Simulation summary

Formula & System & Functional & Remark & Result \\
\hline
pristine free-standing h-BN monolayer with one Ne atom on its surface & - & rev-vdW-DF2 on r2SCAN+rVV10 geometries & r2SCAN+rVV10 missed its lab check on the few such cases measured; bonds of the sheet break open; partly strain, at r2SCAN+rVV10's lattice constant & potential energy at the permeation saddle point relative to infinite gas–sheet separation 11.64 eV; translocation barrier measured from the physisorption minimum 11.67 eV \\
one H2 molecule on free-standing graphene with a six-atom hole (one ring) & - & rev-vdW-DF2 on r2SCAN+rVV10 geometries & r2SCAN+rVV10 missed its lab check on the few such cases measured; one such state, which may not be the lowest & energy relative to the free gas (dissociated and chemisorbed) -5.28 eV \\
one Xe atom on free-standing graphene with a ten-atom hole (two fused rings) whose 8 rim atoms each carry one H & - & rev-vdW-DF2 on r2SCAN+rVV10 geometries & r2SCAN+rVV10 missed its lab check on the few such cases measured; partly strain, at r2SCAN+rVV10's lattice constant & potential energy at the permeation saddle point relative to infinite gas–sheet separation 0.59 eV; translocation barrier measured from the physisorption minimum 0.75 eV \\
one Kr atom on free-standing monolayer h-BN with a triangular nine-atom hole (six B and three N) whose 9 rim atoms each carry one H & - & RPBE-D3(0) on r2SCAN+rVV10 geometries & r2SCAN+rVV10 missed its lab check on the few such cases measured; partly strain, at r2SCAN+rVV10's lattice constant & potential energy at the permeation saddle point relative to infinite gas–sheet separation 0.141 eV; translocation barrier measured from the physisorption minimum 0.30 eV \\
one H2O molecule on free-standing pristine monolayer InSe & - & r2SCAN+rVV10 & r2SCAN+rVV10 missed its lab check on the few such cases measured; an electronic state is unsure & energy in the potential well inside the pore with respect to the isolated gas species 0.88 eV \\
one N2 molecule on free-standing monolayer h-BN with a ten-atom hole (two fused rings) whose 8 rim atoms each carry one H & the relaxed defect's two sides differ, and one is called the upper & HSE06-D3(BJ) on r2SCAN+rVV10 geometries & r2SCAN+rVV10 missed its lab check on the few such cases measured; partly strain, at r2SCAN+rVV10's lattice constant & potential energy at the permeation saddle point relative to infinite gas–sheet separation 0.308 eV; barrier to pass through the sheet from its physisorption well on the upper side 0.42 eV \\
one Ne atom on free-standing monolayer 1H-MoS2 with one Mo vacancy & - & r2SCAN+rVV10 & r2SCAN+rVV10 missed its lab check on the few such cases measured & potential energy at the permeation saddle point relative to infinite gas–sheet separation 2.37 eV; physical adsorption energy (negative = energetically favorable) -0.053 eV; energy in the potential well inside the pore with respect to the isolated gas species 1.62 eV; translocation barrier measured from the physisorption minimum 2.43 eV; overall permeation barrier measured from the well inside the opening 0.75 eV \\
one N2 molecule on free-standing monolayer 1H-MoS2 with one Mo vacancy & - & RPBE-D3(0) on r2SCAN+rVV10 geometries & r2SCAN+rVV10 missed its lab check on the few such cases measured; one such state, which may not be the lowest & energy relative to the free gas (chemisorbed) 3.03 eV \\
single Ne atom on free-standing nanoporous graphene (one hexagon of six C atoms removed, 6 pore-edge atoms substituted by N) & - & rev-vdW-DF2 on r2SCAN+rVV10 geometries & r2SCAN+rVV10 missed its lab check on the few such cases measured; partly strain, at r2SCAN+rVV10's lattice constant & potential energy at the permeation saddle point relative to infinite gas–sheet separation 0.135 eV; translocation barrier measured from the physisorption minimum 0.184 eV \\
one Ar atom on free-standing monolayer h-BN with a ten-atom hole (two fused rings) whose 8 rim atoms each carry one H & the relaxed defect's two sides differ, and one is called the upper & HSE06-D3(BJ) on r2SCAN+rVV10 geometries & r2SCAN+rVV10 missed its lab check on the few such cases measured; partly strain, at r2SCAN+rVV10's lattice constant & potential energy at the permeation saddle point relative to infinite gas–sheet separation 0.355 eV; barrier to pass through the sheet from its physisorption well on the upper side 0.45 eV \\
N2/SiO2 (single molecule on a pristine free-standing hexagonal bilayer) & - & RPBE-D3(0) on r2SCAN+rVV10 geometries & r2SCAN+rVV10 missed its lab check on the few such cases measured; partly strain, at r2SCAN+rVV10's lattice constant & potential energy at the permeation saddle point relative to infinite gas–sheet separation 0.94 eV; translocation barrier measured from the physisorption minimum 1.06 eV; overall permeation barrier measured from the well inside the opening 0.73 eV \\
one He atom on free-standing monolayer 1H-MoS2 with two S vacancies, one in each face and as close as they can be & - & HSE06-D3(BJ) on r2SCAN+rVV10 geometries & r2SCAN+rVV10 missed its lab check on the few such cases measured; bonds of the sheet break open; partly strain, at r2SCAN+rVV10's lattice constant & potential energy at the permeation saddle point relative to infinite gas–sheet separation 3.96 eV; translocation barrier measured from the physisorption minimum 4.00 eV \\
one Ar atom on free-standing monolayer 1H-WS2 with two S vacancies, one in each face and as close as they can be & - & rev-vdW-DF2 on r2SCAN+rVV10 geometries & r2SCAN+rVV10 missed its lab check on the few such cases measured; bonds of the sheet break open; new bonds form within the sheet; an electronic state is unsure; partly strain, at r2SCAN+rVV10's lattice constant & potential energy at the permeation saddle point relative to infinite gas–sheet separation 7.68 eV; translocation barrier measured from the physisorption minimum 7.83 eV \\
one Ar atom on free-standing graphene with a six-atom hole (one ring) & - & HSE06-D3(BJ) on r2SCAN+rVV10 geometries & r2SCAN+rVV10 missed its lab check on the few such cases measured; partly strain, at r2SCAN+rVV10's lattice constant & potential energy at the permeation saddle point relative to infinite gas–sheet separation 0.39 eV; translocation barrier measured from the physisorption minimum 0.51 eV \\
one He atom on free-standing monolayer h-BN with a six-atom hole (one ring) whose 6 rim atoms each carry one H & - & RPBE-D3(0) on r2SCAN+rVV10 geometries & r2SCAN+rVV10 missed its lab check on the few such cases measured; partly strain, at r2SCAN+rVV10's lattice constant & potential energy at the permeation saddle point relative to infinite gas–sheet separation 0.33 eV; translocation barrier measured from the physisorption minimum 0.36 eV \\
one Xe atom on free-standing monolayer h-BN with a four-atom hole (one N and its three neighbours) whose 6 rim atoms are replaced by O & - & HSE06-D3(BJ) on r2SCAN+rVV10 geometries & r2SCAN+rVV10 missed its lab check on the few such cases measured; partly strain, at r2SCAN+rVV10's lattice constant & potential energy at the permeation saddle point relative to infinite gas–sheet separation 3.20 eV; translocation barrier measured from the physisorption minimum 3.41 eV \\
individual He atom on a defect-free, free-standing trigonal prismatic (1H) WSe2 monolayer & - & RPBE-D3(0) on r2SCAN+rVV10 geometries & r2SCAN+rVV10 missed its lab check on the few such cases measured; the top may be in a higher spin state; partly strain, at r2SCAN+rVV10's lattice constant & potential energy at the permeation saddle point relative to infinite gas–sheet separation 5.10 eV; translocation barrier measured from the physisorption minimum 5.14 eV; overall permeation barrier measured from the well inside the opening 0.19 eV \\
single He atom on free-standing nanoporous graphene (one hexagon of six C atoms removed, 6 pore-edge atoms substituted by N) & - & r2SCAN+rVV10 & r2SCAN+rVV10 missed its lab check on the few such cases measured & potential energy at the permeation saddle point relative to infinite gas–sheet separation 0.063 eV; physical adsorption energy (negative = energetically favorable) -0.020 eV; translocation barrier measured from the physisorption minimum 0.083 eV \\
one He atom on free-standing pristine monolayer 1H-TaS2 & - & RPBE-D3(0) on rev-vdW-DF2 geometries & r2SCAN+rVV10 missed its lab check on the few such cases measured; partly strain, at rev-vdW-DF2's lattice constant & potential energy at the permeation saddle point relative to infinite gas–sheet separation 3.44 eV; translocation barrier measured from the physisorption minimum 3.47 eV; overall permeation barrier measured from the well inside the opening 0.85 eV \\
one He atom on free-standing monolayer 1H-WS2 with two S vacancies, one in each face and as close as they can be & - & HSE06-D3(BJ) on r2SCAN+rVV10 geometries & r2SCAN+rVV10 missed its lab check on the few such cases measured; bonds of the sheet break open; partly strain, at r2SCAN+rVV10's lattice constant & potential energy at the permeation saddle point relative to infinite gas–sheet separation 4.74 eV; translocation barrier measured from the physisorption minimum 4.77 eV \\
single Kr atom on free-standing nanoporous graphene (one hexagon of six C atoms removed, 6 pore-edge atoms substituted by N) & - & RPBE-D3(0) on r2SCAN+rVV10 geometries & r2SCAN+rVV10 missed its lab check on the few such cases measured; partly strain, at r2SCAN+rVV10's lattice constant & potential energy at the permeation saddle point relative to infinite gas–sheet separation 1.48 eV; translocation barrier measured from the physisorption minimum 1.63 eV \\
one HF molecule on free-standing monolayer 1H-WSe2 with two Se vacancies, one in each face and as close as they can be & - & r2SCAN+rVV10 & r2SCAN+rVV10 missed its lab check on the few such cases measured; one such state, which may not be the lowest & energy relative to the free gas (dissociated and chemisorbed) -0.82 eV \\
one Ne atom on defective freestanding ML 1H-WS2 (single S vacancy in the top plane) & - & HSE06-D3(BJ) on r2SCAN+rVV10 geometries & r2SCAN+rVV10 missed its lab check on the few such cases measured; partly strain, at r2SCAN+rVV10's lattice constant & potential energy at the permeation saddle point relative to infinite gas–sheet separation 9.50 eV; barrier to pass through the sheet from its physisorption well on the upper side 9.55 eV \\